* Al7 P4 Sb3 in R3: AM05 (remark: doubtful: it includes the strain energy of another functional's geometry) formation energy -0.30 eV/atom
* Be1 K2 O2 in I4/mmm: MACE-MPA-0 (machine-learned potential) elastic constant C44 5.39 GPa, Poisson's ratio (Hill average) 0.336, longitudinal speed of sound in a polycrystal 4.697 km/s, transverse speed of sound in a polycrystal 2.337 km/s, elastic Debye temperature 294.4 K
* Al1 Bi1 Fe1 La1 O6 in R3: TPSS (remark: not the ground state) magnetic moment 0.10 μB/atom
* BaMg2Sb2 in P-3m1: HSE calculated smallest direct gap 2.125 eV
* Au1 Cu1 Ge1 Hg1 S4 in I-4: r²SCAN lowest optical phonon at the zone centre (negative if imaginary) -29.95 cm⁻¹
* Y2SnN in R-3m: GGA-PBEsol lowest optical phonon at the zone centre (negative if imaginary) 86.01 cm⁻¹, resistivity from phonons at 300 K (in the basal plane) 16.72 μΩ cm, resistivity from phonons at 300 K (along c) 64.42 μΩ cm, electron-phonon coupling constant λ 0.257, electrons' mean free path at 300 K 10.22 nm
* Hf2 Mg2 Pd1 in I4/mmm: GGA-PBEsol bulk modulus 70 GPa
* Hf2 S4 Se6 Sn3 in P3m1: PET-OMat-S+D3(BJ) (machine-learned potential) formation energy -0.86 eV/atom